Janus SnSSe (P3m1) (at 0.5 GPa) was studied in PBE+D3(BJ), where its calculated smallest direct gap equals 1.185 eV.
YMnNbO6 (#149) was studied in PBE+U, where its energy of formation equals -2.9 eV per atom.
Within WC, BiSi3 (#229) (+2% equibiaxial strain in (001)) is found to have a density of states within about 0.2 eV of the Fermi level of 0.558 states/eV per atom, an energy relative to the unstrained cell of 10.34 meV/atom and a mean in-plane stress, positive in tension of 3.822 GPa.
Cr3Ni2Ge (#122) was studied in DFT-PBE, where its calculated gap between filled and empty bands at the mesh's k-points, which can be wider than the band gap (0 if under 0.1 eV) equals 0.00 eV.
Within AM05, Sc2Tl (#194) is found to have a volume of 23 Å³ per atom.
YIn2AlN4 (I4/mmm) was studied in DFT-PBE, where its lowest optical phonon at the zone centre (negative if imaginary) equals -296.1 cm⁻¹.
Within DFT-PBE, HfZrNi6 (P-6m2) (+1% uniaxial strain along [11-20]) is found to have a density of states within about 0.2 eV of the Fermi level of 0.267 states/eV per atom and an energy relative to the unstrained cell of 0.781 meV/atom.
Within rev-vdW-DF2, PbGe2C (#156) (-2% equibiaxial strain in (0001)) is found to have a strain normal to the (0001) plane of 1.275 %.